DFT results

[r2SCAN+rVV10] In_4 on hydroxylated monoclinic HfO₂(1̄11), terminal OH density 2.3 nm⁻², bridging OH density 2.3 nm⁻², most stable flat-lying geometry: shortest In-In distance in the cluster = 2.85 Å, shortest bond length to surface O = 2.43 Å, q_B(cluster) = 0.72 e, cluster net spin magnetic moment from Hirshfeld analysis = 0.0 μ_B, adhesion energy relative to the free cluster frozen in its supported geometry (positive = bound) = 3.08 eV
[HSE06 on r2SCAN geometries] a-InGaZnO (In:Ga:Zn = 2:1:2), O atom (bonded to 3 In and 1 Ga; 3.24 Å from the defect) at an O vacancy holding two H (charge +2; as one H on metal and a hydroxyl; the missing O was bonded to 3 In and 1 Zn; nearest metals Zn at 1.9 Å, In at 2.1 Å, In at 2.2 Å, Ga at 3.7 Å and In at 3.8 Å) (remark: such values missed their lab check; a learned potential made the glass): ¹⁷O C_Q = -4.52 MHz
[rev-vdW-DF2] β-Si₃N₄(0001) surface terminated with 6.0 NH₂ and 6.0 NH per nm², band of the scissor of NH2 bonded to Si (the higher in wavenumber of 2 such; one mode per cell) at the reacting site after the step Ru(chd)(CO)3 → Ru(chd)(CO)2* + CO (chd = 1,3-cyclohexadiene), cell area 1.5 nm² (remark: not checked against measurements; the product may have lower forms): per-cell infrared absorption intensity for light polarized normal to the surface = 18 km/mol
[HSE06] wurtzite GaN (P6₃mc), scandium substituting for gallium complexed with a native nitrogen interstitial, charge +1, spin 1, about Cs symmetry, nucleus: Sc with 6 N at 2.03 to 2.64 Å, part of the defect, 2.12 Å from the atom with the most spin: Voronoi spin population of the atom = 0.057 electrons, s contribution to the site's PAW-sphere spin magnetisation = 0.004 electrons, p-orbital spin population in the atom's PAW sphere = 0.006 electrons, integrated d spin density inside the atomic PAW sphere = 0.052 electrons
[harmonic transition-state theory on rev-vdW-DF2] the reaction H2* → 2 H* on Rh(211) precovered with 2.2 (MeCp) per nm², 1.78 nm² cell (remark: this method missed its lab check on clean surfaces' barriers; no saddle, as the path falls straight to the products): log10 of the reverse rate coefficient in s⁻¹ per surface site at 300 °C, for unit coverages of the reacting species = 7.8
[ωB97X-D3(BJ)] gas-phase protonolysis CpNi(NO) + HCOOH → Ni(HCOO)(NO) + CpH (remark: spin-contaminated): newly formed Ni–O bond distance in product 1 = 2.02 Å, Mayer bond order of the new Ni-O bond in the first product = 0.95, Hirshfeld charge of Ni in the first product = 0.31 e
[r2SCAN on r2SCAN+rVV10 geometries] freestanding (010)-oriented ZrO₂ thin film 6 cation layers thick, cut from the ferroelectric orthorhombic Pca2_1 phase, P ∥ c, 1 NH₃(ads) per face, 27 Å² cell (remark: not checked against measurements; the bare film is only metastable): energy of adsorption on the initially bare film, per NH₃ (negative when energetically favoured) = -1.421 eV
[r2SCAN+rVV10 on rev-vdW-DF2 geometries] hydroxylated wurtzite ZnO(0001), with 5.6 bridging OH per nm², ordered monolayer of the silanetriol C10H7F17O3Si (O-H* + R-Si(OH)3 → O-Si(OH)2R* + H2O, R = 1H,1H,2H,2H-perfluorodecyl), 2.22 × 10¹⁴ molecules/cm², 2 per cell (remark: this kind of calculation missed its lab check; the polar slab has an unscreened field; such changes were mostly too negative; the silanes aren't cross-linked; protons moved, so the layer isn't quite the equation's product; includes a rearrangement of the surface): coating-induced vacuum level shift without band bending = 2.61 eV
[r2SCAN] Ru (P6₃/mmc), (0001) cleavage through a layer of substitutional As on Ru sites, As coverage 3.95 atoms nm⁻² or 1 per 4 primitive 1×1 cells, no net cell charge, cleavage through a 2.13 Å interlayer gap, As on the relaxed free surface after separation (remark: r2SCAN probably overstates the clean faces' magnetism): As Bader charge = -0.12 e, nearest As–Ru separation = 2.556 Å, vertical position of As with respect to the outermost host atom (positive outward) = 0.13 Å
[PBEsol (partly with r2SCAN force constants) + T-matrix and Boltzmann transport] 2H-AlN, nickel substituting for aluminum, defect charge -2, spin moment 1 μ_B, scattering by free carriers excluded, direction-averaged (remark: the same calculation in r2SCAN missed its lab check on dopants that give free carriers; the defect's scattering is probably a little low; leaves out scattering by the defect's spin or reorientation; sensitive to a small gap between the defect's levels): number density of defects degrading the 300 K lattice thermal conductivity by 10% = 3e+18 cm^-3, number density of defects degrading the 300 K lattice thermal conductivity by 50% = 4.7e+19 cm^-3
[rev-vdW-DF2] Co(CO)₃(NO)* → Co(CO)₃* + NO* on the (110) face of CoAl, Al/Co-terminated, with 4.4 CO nm⁻² preadsorbed, surface cell area 0.91 nm² (remark: this method missed its lab check on clean surfaces' barriers; the saddle has no imaginary mode on a rigid slab; the clean surface's value is doubtful): difference in gas-referenced transition-state energy between the covered and clean surfaces (covered − clean) = 0.44 eV
[LAK on r2SCAN geometries] BP (F-43m) at a substitutional C doping level of 6.7×10²⁰ cm⁻³ (B-site dopant fraction x = 1.56%), neutral dopants arranged periodically, fixed undoped r2SCAN cell, without spin-orbit interaction (remark: the same calculation in HSE06 missed its lab check): m*_e,opt of the undoped host in the RBA at matched carrier density = 0.378 m_0, unscreened plasmon energy of the undoped host at matched electron density in the rigid-band approximation (RBA) = 1.56 eV